DFT results

formula; space group; method; computed VBM–CBM gap [eV]
Li2HgBr4; Fmm2, orthorhombic; r2SCAN meta-GGA; 2.91